DFT-r2SCAN run on Rh₂CuAl₃ [Cmmm, orthorhombic] finished: DOS near EF (about ±0.2 eV) = 0.396 states/eV per atom
DFT-r2SCAN run on Zn₃Si [Pmm2, orthorhombic] finished: ΔHf = 0.27 eV atom⁻¹